Calculated properties

| compound | system | method | remark | result |
|---|---|---|---|---|
| a-InZnO (In:Zn = 2:1) | In atom (bonded to 5 O at 2.01 to 2.31 Å), quenched structure 1, no defects | r2SCAN | such values missed their lab check, which had only other elements; a learned potential made the glass | ¹¹⁵In nuclear quadrupole coupling constant (C_Q) -253 MHz; quadrupolar asymmetry parameter ηQ 0.35 |
| InGaZnO4 (amorphous, quench rate = 3 K/ps) | In atom (neighbours O at 2.03, 2.17, 2.20, 2.28 and 2.42 Å; H at 1.80 Å; nearest metal Ga at 2.96 Å; 1.8 Å from the defect) at interstitial H (charge -1; as H on metal; nearest metals In at 1.8 Å, Zn at 1.9 Å, Zn at 2.1 Å, Zn at 2.3 Å and In at 3.2 Å) | HSE06 on r²SCAN geometries | such values missed their lab check, which had only other elements; a learned potential made the glass; usually not the lowest form at this charge; includes a lasting rearrangement of the glass | ¹¹⁵In nuclear quadrupole coupling constant (C_Q) -379 MHz; quadrupolar asymmetry parameter ηQ 0.62 |
| amorphous multicomponent oxide with In, Ga and Zn cations in a mole ratio of 10:1:1 | In atom (bonded to 4 O; 3.87 Å from the defect) at interstitial H (charge -1; as H on metal; nearest metals In at 1.9 Å, In at 2.2 Å, In at 2.6 Å, In at 3.2 Å and In at 3.3 Å) | LAK on r²SCAN geometries | such values missed their lab check, which had only other elements; a learned potential made the glass; usually not the lowest form at this charge | ¹¹⁵In nuclear quadrupole coupling constant (C_Q) 117 MHz |
| amorphous multicomponent oxide with In, Ga and Zn cations in a mole ratio of 5:1:6 | In atom (bonded to 6 O; to 5 O without the defect; 2.94 Å from the defect) at an O vacancy holding one H (charge +1; as H on metal; the missing O was bonded to 3 In; nearest metals In at 2.1 Å, In at 2.3 Å, In at 2.6 Å, In at 2.9 Å and In at 3.3 Å) | LAK on r²SCAN geometries | such values missed their lab check, which had only other elements; a learned potential made the glass | ¹¹⁵In nuclear quadrupole coupling constant (C_Q) -195 MHz |